Simulation summary

With RPBE on rescaled r2SCAN geometries, we obtain for interstitial H paired with Cl substituting for Cu in copper (Cu) [Fm-3m, cubic] (108-site supercell, pair separation 3.11 Å, 3 common host neighbors, H coordinated by 6 Cu) (remark: not checked against measurements) a binding energy (positive if they attract) of 0.058 eV.

Calculations on the Mn-F complex (substitutional Mn and off-center substitutional F on two Al sites) in aluminum (Al) [Fm-3m, cubic] (separated by 3.32 Å, their lattice sites by 2.82 Å, 1 host atom adjacent to both, 3 Al around F, 108-site supercell) with RPBE on rescaled r2SCAN geometries (remark: the same calculation in r2SCAN missed its lab check on indium's pairs in Cu and Ag; takes r2SCAN's k-mesh correction, which is too large for this functional; may include binding to the vacancy beside F; may not be converged with the k-mesh) yield a binding energy (positive if they attract) of -0.089 eV.